{"formula": "Pt₃CdO₆", "sg": "Cmmm", "xc": "r2SCAN+rVV10", "magnetic moment per atom [μB per atom]": 0.00}